DFT results

MACE-MPA-0 (machine-learned potential) predicts that Zr2CoPtCu2Al2 (P-4m2) (remark: doubtful: the cell is unstable against strain in DFT) has a bulk modulus B0 of 154 GPa.